First-principles data

crystal, space group, theory, formation energy from the elements [eV per atom]
LaNi2SbC, No. 63, vdW-DF2, -0.3